First-principles data

compound, symmetry, case, functional, remark, result
Sn₃Ag₂GeTe₆, #2, "neutral germanium on the tellurium site (GeTe) (next to 2 Ag, 1 Ge and 3 Sn), 36 atoms/cell", HSE06, -, density of states within about 0.4 eV of the Fermi level 0.294 states/eV per atom
orthorhombic MgGeN₂, #33, "cobalt at the germanium position (CoGe), x_Co = 25%", mBJ, -, net spin moment of the cell 5 μB; largest spin moment on one atom 3.065 μB
Al₃InN₄, #65, -, B3PW91, -, computed widest gap near the Fermi level 4.776 eV; computed gap between filled and empty levels 4.776 eV
AgRhCa₂N, #123, "neutral vacant silver site (VAg), relative to the pure elements, supercell of 30 atoms", PET-OMAD-S (machine-learned potential), -, defect formation energy 0.37 eV
Al₂CuNi, #225, -, PET-OMat-S (machine-learned potential), without LO-TO splitting, top optical phonon 303 cm-1
NiUSrBaO₆, #216, -, r2SCAN, -, transverse speed of sound in a polycrystal 2.790 km/s; elastic Debye temperature 384.9 K
(100) ZnNiHf₂N surface, #129, film 8.5 angstroms in thickness, SevenNet-0 (machine-learned potential), -, surface energy 1.19 J/m2
In₄AsSb₃, #12, -, PET-OMat-S (machine-learned potential), -, shear modulus (Hill average) 12.30 GPa; Young's modulus (Hill average) 33.87 GPa; Poisson's ratio (Hill average) 0.377; longitudinal speed of sound in a polycrystal 3.031 km/s; transverse speed of sound in a polycrystal 1.347 km/s; elastic Debye temperature 149.8 K